First-principles data

crystal & case & method & remark & E_ads (negative for stable adsorption) [eV] \\
\hline
adsorbed HCHO on a bare monoclinic ZrO2 (-111) surface & 0.75 intact molecules per nm² & RPBE-D3//r²SCAN+rVV10 & a bond of the surface opens & -1.38 \\